Calculated properties

Calculations on Ba3Lu2O7 [I4/mmm] (at 3 GPa) with PET-MAD-S 1.6 (machine-learned potential) yield a volume of 16.2 Å³/atom.